crystal & symmetry & case & method & remark & axial ⁹¹Zr hyperfine coupling b (A∥ = a + 2b) [MHz] \\
\hline
monoclinic ZrO2 & P21/c & N on O's site next to N on O's site, charge +1, spin 1/2, on the O site with 3 Zr at a mean 2.09 Å and the O site with 3 Zr at a mean 2.09 Å, about C1 symmetry, nucleus: Zr with 5 O at 2.10 to 2.19 Å and 2 N at 2.11 to 2.21 Å, 2.11 Å from the atom with the most spin & DD-PBE0 on HSE06 geometries & the isotropic part lacks core polarization & -1.61 \\